DFT results

* TiNbMo2 (Imm2), +1.6% uniaxial strain along [100], other dimensions held: PBEsol calculated band gap 0.00 eV
* Re3V3Pt2 (P-6m2), on the lattice of Re3Mn3Pt2: PBEsol calculated band gap 0.00 eV